Simulation summary

A sheet of Mo4S6TeSe was studied in RPBE (remark: doubtful: it includes the strain energy of another functional's geometry), where its alloy formation energy referenced to the corresponding Mo2S3Se and Mo2S3Te sheets equals -0.832 meV per atom.